| formula | symmetry | system | theory | remark | result |
|---|---|---|---|---|---|
| MgCd4Se2Te3 | Cm | - | DFT-PBEsol | - | hole effective mass (harmonic mean over directions) 0.198 m₀; modulus of rigidity (Hill average) 14.08 GPa; modulus of elasticity (Hill average) 38.17 GPa; isotropic Poisson ratio (VRH) 0.355; isotropic aggregate V_P 3.415 km s⁻¹ |
| BaSr2TeS2 | Cc | - | GAM | - | hole effective mass (harmonic mean over directions) 0.592 m₀; mixing enthalpy with respect to C2/c BaSr2S3 and C2/c BaSr2Te3 52.86 meV/atom |
| KLiNb2O6 | R3 | - | DFT-PBEsol | doubtful | hole effective mass (harmonic mean over directions) 2.349 m₀ |
| AuN2Te | P-1 | - | OFR2 | doubtful | hole effective mass (harmonic mean over directions) 2.034 m₀ |
| CsNa2TaS4 | I-42m, tetragonal | - | r2SCAN+SOC | doubtful | hole effective mass (harmonic mean over directions) 1.862 m₀ |
| NaTiAlTaO6 | R3 | - | N12 | - | hole effective mass (harmonic mean over directions) 3.552 m₀; maximum local spin moment 0.591 μB; mixing enthalpy with respect to R-3 NaAl2TaO6 and R-3 NaTi2TaO6 16.82 meV/atom |
| Hf3SnS8 | P2/m, monoclinic | - | HLE16 | - | hole effective mass (harmonic mean over directions) 1.471 m₀ |
| Fr5HF4 | I4/m, tetragonal | - | DFT-r2SCAN | doubtful | hole effective mass (harmonic mean over directions) 1.435 m₀ |
| AuAlS2 | Ibam, orthorhombic | - | vdW-DF2 | - | hole effective mass (harmonic mean over directions) 0.390 m₀; modulus of rigidity (Hill average) 13.69 GPa; modulus of elasticity (Hill average) 34.68 GPa; isotropic Poisson ratio (VRH) 0.266 |
| SnSSe | C2/c, monoclinic | 2D sheet, 1-layer-thick film | DFT (LDA) | - | hole effective mass (harmonic mean over directions) 0.601 m₀ |
| Cs2Tl3I2Br3 | C2/m, monoclinic | - | DFT-r2SCAN | - | hole effective mass (harmonic mean over directions) 0.893 m₀; mixing enthalpy with respect to C2/m Cs2Tl3I5 and C2/m Cs2Tl3Br5 7.985 meV/atom |
| Zn2SnGeW2O12 | P-3, trigonal | - | DFT-PBEsol | doubtful | hole effective mass (harmonic mean over directions) 3.770 m₀ |